DFT results

gas-phase ion-pair process e⁻ + BH2(NH2) → BH2⁺ + NH2⁻ + e⁻ by CCSD(T)//ωB97X-D3(BJ) (remark: not checked against measurements) => thermochemical threshold at 0 K 13.50 eV
substitutional ruthenium on an tantalum site in a-Ni50Ta50, arithmetic mean over sites by PBEsol on r²SCAN geometries (remark: the same calculation in r2SCAN missed its lab check; a learned potential made the glass; only 2 sites gave a value; sites were chosen for an easy hop of the host's atom) => Q − Q_self for the vacancy hop, with Ta as the self-diffusing atom (barrier difference less binding) 1.07 eV
Co(PF3)4 adsorbed on the Al/Co termination of CoAl(110) by RPBE//rev-vdW-DF2 (remark: the same calculation in rev-vdW-DF2 missed its lab check) => formation energy w.r.t. Co(s) + HF(g) + PH3(g) + H2(g) -4.86 eV
tetragonal (P42/nmc) ZrO2 with Ga on 6.25% of the cation sites and F on 3.12% of the anion sites, stress-free, one quasi-random Zr30Ga2O62F2 cell by r²SCAN+rVV10 (remark: not checked against measurements) => isotropic aggregate bulk modulus, (K_V + K_R)/2 158 GPa, polycrystalline shear modulus in the Hill approximation 62 GPa